Calculated properties

Crystal	Space group	Case	Method	Remark	E_surf [J m⁻²]
triclinic Cs4Te3S3	P1	(11-2) slab	r²SCAN+rVV10	perhaps lowered by a distortion	0.3
tetragonal DyPaNi2B8	I4/mmm	(112) slab, without spin polarization	DFT (r2SCAN)	-	2.5
hexagonal nitrogen trifluoride	P63	(21-30) slab	r²SCAN+rVV10	-	0.1
tetragonal beryllium telluride	P42/mnm	(100) slab	DFT (r2SCAN)	-	0.3
hexagonal KGaAl2SnP4	P63mc	(11-21) slab	r²SCAN+rVV10	may be polar	1.1
hexagonal CoAl6Si2	P-62m	(11-20) slab, without spin polarization	DFT (r2SCAN)	-	1.2
tetragonal LiNiPdSb	P4/nmm	(112) slab, without spin polarization	DFT-PBEsol	-	1.0
tetragonal TaVN	P4/nmm	(001) slab	DFT (r2SCAN)	-	1.2
orthorhombic gadolinium aluminate	-	(012) slab	DFT (r2SCAN)	-	1.7
YInO3	R-3	(01-12) surface	r²SCAN+rVV10	-	1.4
Ti3Re6Al	Amm2	(100) surface	DFT-PBEsol	-	3.1
Ca11Fe2N10	Cm	(010) surface	DFT (r2SCAN)	-	1.5